Simulation summary

We ran DFT (PBEsol) on PtSn (P63/mmc) (on the lattice of AuSn) and found that its N(E) within ~0.2 eV of EF is 0.435 states/eV per atom, its average vF is 8.673 10⁵ m/s, its orientationally averaged unscreened plasma frequency is 6.638 eV, its ab-plane unscreened plasma frequency is 7.301 eV, its ωp ∥ c is 5.060 eV and its orientation-averaged ρλ product is 10.73 10⁻¹⁶ Ω m².
When Ag5CuGaSn (Pmm2) (-0.75% uniaxial strain along [100]) is calculated with revPBE+D3(BJ), the N(E) within ~0.2 eV of EF is 0.262 states/eV per atom, the strain energy per atom is 0.267 meV per atom and the uniaxial stress σ (positive in tension) is -0.864 GPa.
We ran WC on InLiS (P4/mmm) and found that its N(E) within ~0.2 eV of EF is 0.305 states/eV per atom and its average vF is 6.692 10⁵ m/s.
We ran DFT (PBEsol) on HfGeN2 (P4/mmm, #123) and found that its N(E) within ~0.2 eV of EF is 0.369 states/eV per atom, its average vF is 7.320 10⁵ m/s, its shear modulus (VRH average) is 83.23 GPa, its Young's modulus E in the Hill approximation is 219.9 GPa, its C11 is 348.4 GPa and its C12 is 159.1 GPa.